Calculated properties

| Compound | Symmetry | Functional | Volume per atom [Å³/atom] |
|---|---|---|---|
| ordered In$_{0.5}$Al$_{0.5}$As$_{0.5}$Sb$_{0.5}$ | Pmm2, no. 25 | SevenNet-0+D3(BJ) (machine-learned potential) | 28.6 |